[r2SCAN+rVV10] ordered PbZr0.25Ti0.75O3 (#107): net spin moment = 0.0 μB/atom
[r2SCAN] BaSnSb2S6 (C2/c): crystallographic density D_x = 4.07 g cm⁻³, E_compound − E_competing phases = 38 meV per atom, crystal binding energy relative to isolated atoms = 3.62 eV per atom
[r2SCAN+rVV10] Cs8O(N3)3(SeO4)F (P1), (11-1) surface (remark: perhaps lowered by a distortion): surface energy γ = 0.3 J/m²
[r2SCAN] NaCa6Mn7Te14 (#13): volume = 32 Å³ per atom
[r2SCAN] SrScRhS4 (Pnma): crystallographic density D_x = 4.33 g cm⁻³, E_compound − E_competing phases = 42 meV per atom, crystal binding energy relative to isolated atoms = 4.99 eV per atom
[r2SCAN] CrNi2Ir (#139): maximum magnetic moment on an individual atom = 2.43 Bohr magnetons, saturation magnetic polarisation J_s = 0.00 T, absolute DOS spin polarization at E_F = 0.00 %, energy of the lowest non-ferromagnetic order relative to the ferromagnetic state = -10 meV per magnetic atom
[r2SCAN+U] MnF3 (#221): formation energy = -2.8 eV per atom; vs measured: MnF3 (C2/c): formation enthalpy -1071 kJ/mol (298.15 K)
[r2SCAN] MnAl5(10-10) (#189): surface energy γ = 1.2 J/m²